Simulation summary

an α-In2Se3-type monolayer of AlInS3 (S-Al-S-In-S from the bottom), the polar form is the one with its fourfold metal below, in the reversed form with its fourfold metal above, on the polar form's lattice by DFT-LDA (remark: not checked against measurements) -> energy relative to the polar form 109.20 meV per 5-atom cell, electrostatic potential step (vacuum above minus below) 1.714 V
α-In2Se3-type monolayer Al2Se2Te (Se-Al-Te-Al-Se, bottom to top), in a form with sixfold metals and the middle anion off-centre, on the polar form's lattice by DFT-LDA (remark: not checked against measurements; the gap closes away from the polar form, so it's sensitive to the k-mesh) -> energy relative to the polar form -97.63 meV per 5-atom cell